crystal, space group, functional, shear modulus (Hill average) [GPa], Young's modulus (Hill average) [GPa], elastic constant C11 [GPa], elastic constant C12 [GPa], elastic constant C13 [GPa], elastic constant C33 [GPa]
tetragonal Mg2SSe, #115, PET-OMAD-S (machine-learned potential), 14.06, 38.56, 73.76, 30.68, 44.88, 59.89